r2SCAN+SOC run on tetragonal MoNNb (P4/nmm) (remark: doubtful: it includes the strain energy of another functional's geometry) finished: formation energy = -0.90 eV per atom
vdW-DF3-opt2 run on orthorhombic Mo5TiV6 (010) (Cmmm), 6.5 Å slab (remark: doubtful: it includes the strain energy of another functional's geometry) finished: surface energy = 2.97 J/m²
DFT-r2SCAN run on orthorhombic MoO12Re3 (Pmmm), point defect Nb_Re (site 1 of 2), 1 in every 6 substituted finished: density of states within about 0.4 eV of the Fermi level = 0.166 states/eV per atom
DFT-HSE06 run on tetragonal Ru4V5W (101) (P4/mmm), 11.7 Å slab (remark: doubtful: it includes the strain energy of another functional's geometry) finished: surface energy = 3.02 J/m²
DFT (LDA) run on triclinic Ag2PtSr5 (P-1), point defect Pd_Pt, 1 in every 4 substituted (remark: doubtful: it includes the strain energy of another functional's geometry) finished: substitution energy = 0.51 eV
DFT-PBEsol run on orthorhombic CsSe3V (C2221) finished: lowest optical phonon at the zone centre (negative if imaginary) = 41.10 cm⁻¹
r2SCAN+rVV10 run on cubic indium (001) (P4132), 4.0 Å slab finished: computed band gap = 0.00 eV [experimental value: bulk In (phase not stated): band gap = 0 eV (a metal, no gap)]
DFT-r2SCAN run on hexagonal Hf6P2Pt (10-10) (P-62m), 19.0 Å slab finished: density of states within about 0.2 eV of the Fermi level = 0.693 states/eV per atom
SevenNet-0 (machine-learned potential) run on trigonal F6Ni2Sr (11-20) (P-31m), 5.2 Å slab finished: surface energy = 0.55 J/m²
vdW-DF-C09 run on MgSc2CSb (P2/m) finished: density of states within about 0.4 eV of the Fermi level = 0.476 states/eV per atom
DFT-r2SCAN run on monoclinic CuGa2InO4 (C2/m) finished: density of states within about 0.4 eV of the Fermi level = 0.098 states/eV per atom
BEEF-vdW run on trigonal BaMg2O8P2 (10-11) (P-3), 12.0 Å slab (remark: doubtful: it includes the strain energy of another functional's geometry) finished: surface energy = 0.50 J/m²